Calculated properties

We ran hybrid DFT (HSE06) on NaBiTc2O6 [R32] and found that its magnetization M is 0.00 μ_B/atom.

We ran DFT (r2SCAN) on cubic manganese monoxide [F-43m, no. 216] and found that its magnetization M is 0.00 μ_B/atom.

We ran DFT-PBE on tetragonal FeSb4U2 [P-4m2, no. 115] and found that its magnetization M is 0.00 μ_B/atom.

We ran DFT-PBE on tetragonal AgAuBr6Cs2 [I4/mmm, no. 139] and found that its magnetization M is 0.00 μ_B/atom.

When monoclinic lanthanum tantalate is calculated with DFT (r2SCAN), the magnetization M is 0.00 μ_B/atom.

When MgPdBr6 [R3] is calculated with vdW-DF-cx, the magnetization M is 0.00 μ_B/atom.

When monoclinic BaINa3O6 [C2, no. 5] is calculated with DFT (r2SCAN), the magnetization M is 0.00 μ_B/atom.

When tetragonal ordered Mg0.5Cd0.5S [I-42d, no. 122] is calculated with DFT-PBEsol, the magnetization M is 0.00 μ_B/atom.

We ran r²SCAN+rVV10 on SrAu2O2 [I41/amd] and found that its magnetization M is 0.00 μ_B/atom.

When monoclinic BaCl4MoRbS [C2/m, no. 12] is calculated with r²SCAN+U+rVV10, the magnetization M is 0.00 μ_B/atom.

When hexagonal lanthanum vanadate [P6_222, no. 180] is calculated with DFT (r2SCAN), the magnetization M is 0.00 μ_B/atom.

When orthorhombic GdN4NbV [Cmc2_1, no. 36] is calculated with DFT (r2SCAN), the magnetization M is 0.00 μ_B/atom.

We ran r²SCAN+U on trigonal Cl6TcV [P-31m, no. 162] and found that its magnetization M is 0.75 μ_B/atom.

When tetragonal HgNa2S2 [I4/mmm, no. 139] is calculated with DFT (r2SCAN), the magnetization M is 0.00 μ_B/atom.

When triclinic Mn4O5Sr [P-1, no. 2] is calculated with r²SCAN+U, the magnetization M is 0.00 μ_B/atom.

When triclinic Cr4O11 [P1, no. 1] is calculated with DFT (r2SCAN), the magnetization M is 0.00 μ_B/atom.

We ran DFT (r2SCAN) on Na2Tl3Te3 [I-42m] and found that its magnetization M is 0.00 μ_B/atom.

We ran DFT (r2SCAN) on tetragonal LaO4Pt2 [I4_1/a, no. 88] and found that its magnetization M is 0.00 μ_B/atom.

When ScOF [I-4m2] is calculated with hybrid DFT (HSE06), the magnetization M is 0.00 μ_B/atom.

When Na5Ag3F8 [R-3m] is calculated with DFT (r2SCAN), the magnetization M is 0.00 μ_B/atom.

When monoclinic Ba5Cd2O2Sb4 [C2/m, no. 12] is calculated with DFT (r2SCAN), the magnetization M is 0.00 μ_B/atom.

We ran DFT (r2SCAN) on tetragonal Gd2NSrTl [P4/mmm, no. 123] and found that its magnetization M is 0.00 μ_B/atom.

We ran r²SCAN+rVV10 on trigonal Mn2P2Sr [P-3m1, no. 164] and found that its magnetization M is 0.00 μ_B/atom.

When triclinic Fe(OH)2Cl·H2O [P1, no. 1] is calculated with r²SCAN+rVV10, the magnetization M is 0.00 μ_B/atom.

We ran DFT (r2SCAN) on tetragonal Mg2PrRh2Zn2 [P4_2/mnm, no. 136] (remark: 4f moments left out) and found that its magnetization M is 0.00 μ_B/atom.

We ran DFT (r2SCAN) on KGdPt3Sn [R3m] and found that its magnetization M is 1.22 μ_B/atom.

We ran r²SCAN+U on monoclinic FeIrNaO6Sr [P2_1, no. 4] and found that its magnetization M is 0.00 μ_B/atom.

When rhombohedral C8Ta4W3Zr [R-3m, no. 166] is calculated with DFT (r2SCAN), the magnetization M is 0.00 μ_B/atom.

When SrZrN2 [I-42d] is calculated with DFT (r2SCAN), the magnetization M is 0.00 μ_B/atom.

We ran HSEsol on orthorhombic As2K2LiSc [Ibam, no. 72] and found that its magnetization M is 0.00 μ_B/atom.

We ran DFT (r2SCAN) on tetragonal MgPRb [P4/nmm, no. 129] and found that its magnetization M is 0.00 μ_B/atom.

When tetragonal H2MgNi [P4/mmm, no. 123] is calculated with DFT (r2SCAN), the magnetization M is 0.00 μ_B/atom.